Relaxed structures from a DFT study of Na on In's site in In3AlAs4 (P-43m)

They can include metastable forms and reference structures, such as a clean host or a free molecule. Learned potentials proposed many of the starting structures, and made any amorphous part.

A periodic cell (Al6As24In17Na, atomic moments summing to 1 μB), relaxed in r2SCAN+rVV10:
48
Lattice="-5.9727 -5.9727 5.9727 -5.9727 5.9727 5.9727 -5.9727 0 -11.9455" pbc="T T T"
As -10.48 -1.444 -7.408
As -10.479 4.501 -7.438
As -7.524 1.232 -7.176
In -8.995 -3.054 -5.923
Al -5.918 -0.085 -5.877
In -8.951 3.018 -5.898
As -13.322 4.537 -4.581
As -10.617 -4.509 -4.518
As -7.441 -1.465 -4.503
As -10.503 1.431 -4.5
As -4.514 1.428 -4.519
Na -12.307 -3.008 -3.01
In -2.962 -0.01 -2.983
In -14.93 0.052 -2.964
In -11.951 2.997 -2.962
In -5.99 2.964 -2.992
In -5.988 -2.994 -2.94
In -9.02 -0.072 -2.92
As -10.639 -1.472 -1.434
As -4.532 -1.426 -1.424
As -13.359 1.439 -1.404
As -7.407 1.404 -1.434
As -10.491 4.542 -1.425
In -9.012 -2.946 -0.035
Al -17.818 -0.007 -0.022
Al -11.906 0.007 0.013
Al -5.965 -0.005 -0.006
In -8.945 2.972 -0.009
As -7.414 -1.418 1.414
As -4.509 1.42 1.411
As -10.521 1.468 1.45
As -7.391 4.545 1.41
As -13.358 -1.391 1.465
In -2.947 -0.043 2.944
In -14.99 0.056 2.94
In -5.948 2.99 2.929
In -5.984 -2.957 2.967
In -8.965 0.014 2.968
As -7.351 -4.566 4.521
As -10.526 -1.421 4.52
As -7.395 1.464 4.499
As -13.41 1.43 4.554
In -8.948 -3.019 5.901
Al -5.897 0.079 5.896
Al -11.953 0.014 5.959
In -8.943 2.992 5.973
As -7.529 -1.219 7.182
As -10.522 1.449 7.391
